crystal	symmetry	system	functional	remark	N(E) within ~0.4 eV of E<sub>F</sub> [states/eV per atom]
monoclinic CGe<sub>3</sub>Si<sub>4</sub>Sn<sub>2</sub>	No. 8	-	DFT-LDA	-	0.113
tetragonal Cu<sub>4</sub>KS<sub>3</sub>	No. 123	C substitutional on S (C<sub>S</sub>) (4-fold site), 1/12 substitution	DFT (r2SCAN)	-	0.449
orthorhombic Ir<sub>5</sub>Ru<sub>3</sub>	No. 38	Cu substitutional on Ru (Cu<sub>Ru</sub>) (site 1 of 3), doped with 16.7% copper	DFT-LDA	-	0.976
hexagonal BaNbS<sub>3</sub>	No. 194	Bi substitutional on Nb (Bi<sub>Nb</sub>), 1/6 substitution	DFT (r2SCAN)	doubtful: the average over energy may be far from the value at the Fermi level itself, and can even change the other way	0.088
orthorhombic Al<sub>2</sub>CuRu	No. 38	neutral Ru vacancy (V<sub>Ru</sub>) (next to 8 Al, 1 Cu and 5 Ru), calculated in a cell of 24 atoms	DFT (PBEsol)	-	0.327
Nb3AlCN3	Pmm2	-	DFT (r2SCAN)	-	0.319
trigonal SSe<sub>3</sub>TaW	No. 156	-	MS2	doubtful	0.350
SiC	I4/mmm	neutral Si-on-C antisite, under +2% of biaxial strain in the (001) plane, 32-atom cell	DFT (PBEsol)	-	0.151